DFT results

When Ba4HfTi3O12 [I4mm] is calculated with HSE06 (on a learned potential's structures, which DFT didn't relax again where its forces were small, with any size correction from that potential's own relaxations, and in HSE06's lattice) (remark: here with no correction for the supercell's size), the HSE06 hybrid-functional 3D percolation barrier for oxygen vacancy hopping is 0.59 eV.

When CaNi2O4 [Pbcm] (ion: O, by: vacancy, directions: 3) is calculated with HSE06 (on a learned potential's structures, which DFT didn't relax again where its forces were small, with any size correction from that potential's own relaxations, and in HSE06's lattice) (remark: here with no correction for the supercell's size), the HSE06 hybrid-functional 3D percolation barrier for oxygen vacancy hopping is 1.85 eV.

When Ba4Cu3O6(CO3) [Imm2] (ion: O, by: vacancy, directions: 3) is calculated with a search for hops corrected in HSE06 (with a learned potential, which alone relaxed some or all structures), the HSE06 hybrid-functional 3D percolation barrier for oxygen vacancy hopping is 0.68 eV.

When Ba2BiCoO6 [I4/mmm] (ion: O, by: vacancy, directions: 3) is calculated with a search for hops corrected in HSE06 (with a learned potential, which alone relaxed some or all structures) (remark: here with no correction for the supercell's size), the HSE06 hybrid-functional 3D percolation barrier for oxygen vacancy hopping is 0.80 eV.

We ran HSE06 (on a learned potential's structures, which DFT didn't relax again where its forces were small, with any size correction from that potential's own relaxations, and in HSE06's lattice) on LuPaZrO6 [C2/c] (ion: O, by: vacancy, directions: 3) and found that its HSE06 hybrid-functional 3D percolation barrier for oxygen vacancy hopping is 0.57 eV.

We ran a search for hops corrected in HSE06 (with a learned potential, which alone relaxed some or all structures) on cubic La2O3 (ion: O, by: vacancy, directions: 3) (remark: here with no correction for the supercell's size) and found that its HSE06 hybrid-functional 3D percolation barrier for oxygen vacancy hopping is 0.75 eV.

We ran HSE06 (on a learned potential's structures, which DFT didn't relax again where its forces were small, with any size correction from that potential's own relaxations, and in HSE06's lattice) on Sr4HfTi3O12 [I41/a] (ion: O, by: vacancy, directions: 3) (remark: here with no correction for the supercell's size) and found that its HSE06 hybrid-functional 3D percolation barrier for oxygen vacancy hopping is 0.38 eV.

We ran HSE06 (on a learned potential's structures, which DFT didn't relax again where its forces were small, with any size correction from that potential's own relaxations, and in HSE06's lattice) on Sr4Pb4FeAl3V4O24 [P-43m] (ion: O, by: vacancy, directions: 3) (remark: here with no correction for the supercell's size) and found that its HSE06 hybrid-functional 3D percolation barrier for oxygen vacancy hopping is 0.31 eV.

We ran a search for hops corrected in HSE06 (with a learned potential, which alone relaxed some or all structures) on bixbyite Al2O3 [Ia-3] (ion: O, by: vacancy, directions: 3) and found that its HSE06 hybrid-functional 3D percolation barrier for oxygen vacancy hopping is 0.68 eV.

We ran a search for hops corrected in HSE06 (with a learned potential, which alone relaxed some or all structures) on La2UO6 [Immm] (remark: here with no correction for the supercell's size) and found that its HSE06 hybrid-functional 3D percolation barrier for oxygen vacancy hopping is 1.58 eV.